a-InGaZnO4 at a low density of 5.53 g/cm³, O atom (bonded to 4 In; 3.64 Å from the defect) at interstitial H (charge +1; as a hydroxyl; nearest metals Ga at 2.4 Å, Ga at 2.5 Å, In at 2.7 Å, Ga at 2.8 Å and In at 3.5 Å); LAK on r2SCAN geometries (remark: such values missed their lab check; a learned potential made the glass); ¹⁷O quadrupolar coupling constant C_Q 1.02 MHz